First-principles data

EuPdGe₃ (100) (I4mm), 6.6 Å thick layer
functional: HISS
net magnetic moment: 1.43 μB/atom

GdRu₂B₂ (010) (Fddd), 8.9 Å thick layer
functional: LDA+U
net magnetic moment: 1.42 μB/atom

CrAlSe₃ (Cmc2₁), two-dimensional (2D) nanosheet, 2 monolayers
functional: HSE06
net magnetic moment: 0.60 μB/atom

FeCoNi₃ (I4mm)
functional: HSE06
net magnetic moment: 1.47 μB/atom